Computed values

| formula | case | method | intermolecular d_min(F···Li) [Å] |
|---|---|---|---|
| solid Li4(C4F9O)4 (C4F9O has SMILES [O-]C(C(F)(F)F)(C(F)(F)F)C(F)(F)F) | molecular crystal, SG P21/c, 4 f.u./primitive cell | rev-vdW-DF2 | 3.71 |